First-principles data

Task: estimate the HSE06 result for a Cl-on-O substitution in B-tantalum(V) oxide (C2/c) (4e position, CN = 2 (Ta), average neighbour distance 1.91 Å).
Answer: minimum Cl–Ta interatomic distance in charge state +1 2.44 angstrom, off-centre displacement of the Cl atom at charge +1 0.52 angstrom, minimum Cl–Ta interatomic distance in charge state 0 2.40 angstrom and off-centre displacement of the Cl atom at charge 0 0.57 angstrom